Computed values

| Formula | Symmetry | Functional | Remark | Result |
|---|---|---|---|---|
| PuIr$_{2}$B$_{2}$C | I4/mmm, no. 139 | r2SCAN | the magnetic order is undecided | maximum local moment m$_{max}$ 4.45 μ_B; magnetization 0.72 T; spin polarization ratio at the Fermi energy (absolute value) 60 %; energy of the lowest non-ferromagnetic order relative to the ferromagnetic state 3 meV per magnetic atom |
| MnAs$_{2}$O$_{6}$ | P$\bar{3}$1m, no. 162 | r2SCAN+U | - | maximum local moment m$_{max}$ 4.34 μ_B; magnetization 0.00 T; energy of the lowest non-ferromagnetic order relative to the ferromagnetic state -4 meV per magnetic atom |
| BaLaSb | I4/mmm, no. 139 | r2SCAN+rVV10 | the magnetic order is undecided | maximum local moment m$_{max}$ 0.37 μ_B; magnetization 0.08 T; spin polarization ratio at the Fermi energy (absolute value) 38 %; energy of the lowest non-ferromagnetic order relative to the ferromagnetic state 1 meV per magnetic atom |
| CsCl-type TiCo | - | r2SCAN | - | maximum local moment m$_{max}$ 1.40 μ_B; magnetization 0.39 T; spin polarization ratio at the Fermi energy (absolute value) 66 %; energy of the lowest non-ferromagnetic order relative to the ferromagnetic state 83.8 meV per magnetic atom |